First-principles data

orthorhombic Ta2FeCoPt4 (Cmmm, No. 65)
functional: EAM (force field)
lowest Γ-point phonon frequency excluding acoustic modes (imaginary reported as negative): 39.26 1/cm

trigonal aluminum sulfide (P3m1, No. 156)
functional: rev-vdW-DF2
cell volume per atom: 20 Å^3/atom

tetragonal RhIr2 (I4/mmm, No. 139)
functional: PBEsol+SOC
density of states within about 0.2 eV of the Fermi energy: 1.022 states/eV per atom

hexagonal TiCuIn (P6_3mc, No. 186), with the lattice vectors of HfCuIn
functional: r2SCAN+SOC
density of states within about 0.2 eV of the Fermi energy: 0.395 states/eV per atom

monoclinic stannous chloride (C2/m, No. 12), biaxially strained by +1.2% in the (100) plane
functional: rVV10
strain-induced change in total energy: 0.592 meV atom⁻¹
average in-plane stress (tensile positive): 0.296 GPa

rhombohedral Pb6CdSTe6 (R3m, No. 160)
functional: DFT-PBEsol
reciprocal of the direction-averaged inverse hole effective mass: 0.171 m_0
Hill-averaged shear modulus G_H: 21.43 GPa
Hill-averaged Young's modulus: 55.98 GPa
c11: 75.27 GPa
c12: 32.30 GPa

tetragonal K2AgSbO4 (I-4, No. 82), +2% biaxial strain in (001), no Poisson relaxation
functional: DD-r2SCANH
calculated E_gap: 4.0 eV

rhombohedral ordered Mg0.5Zn0.5Se (R3m, No. 160)
functional: PET-OMat-S (machine-learned potential)
B_0: 49 GPa

tetragonal Na2MgPbSe4 (I-4, No. 82), pressure: 1 GPa
functional: optB86b-vdW
remark: doubtful: it relaxed to a cell whose proportions differ from the given one's by over 8%
calculated smallest valence-to-conduction band gap at the same k-point: 0.881 eV

Pb2Hg2ZnS5 (I-4m2), on the lattice of Cd2Hg2ZnS5
functional: SCAN+rVV10
calculated E_gap: 0.8 eV

Hf2TiSiC4 (P3m1)
functional: DFT-PBEsol
B_0: 166 GPa

orthorhombic Cd2PbZnSTe3 (Amm2, No. 38)
functional: DFT-r2SCAN
lowest Γ-point phonon frequency excluding acoustic modes (imaginary reported as negative): -30.40 1/cm

cubic In3BN4 (P-43m, No. 215)
functional: DFT (LDA)
remark: without LO-TO splitting
highest Γ-point phonon frequency: 697 1/cm

orthorhombic ZrSi2C3 (Imm2, No. 44)
functional: PET-MAD-S 1.6 (machine-learned potential)
remark: without LO-TO splitting
highest Γ-point phonon frequency: 819 1/cm

cubic Rb2Pt (Fm-3m, No. 225)
functional: DFT-PBEsol
remark: without LO-TO splitting
highest Γ-point phonon frequency: 78 1/cm

tetragonal Zr2PdSb3 (P-4m2, No. 115), biaxially strained by +1.5% in the (001) plane
functional: MS-B86bl
density of states within about 0.2 eV of the Fermi energy: 0.546 states/eV per atom
strain-induced change in total energy: 4.968 meV atom⁻¹
average in-plane stress (tensile positive): 2.316 GPa